DFT results

crystal & space group & theory & maximum PM-phase persistent d-shell moment [Bohr magnetons] & maximum instantaneous local moment of a d shell [Bohr magnetons] \\
\hline
tetragonal ordered Hf$_{0.5}$Ti$_{0.5}$MnCu$_{4}$Ga$_{2}$ & I4/mmm, #139 & PBEsol+DMFT & 3.566 & 3.699 \\
rhombohedral CsCrTe$_{2}$ & R3m, #160 & PBEsol+DMFT & 3.482 & 3.667 \\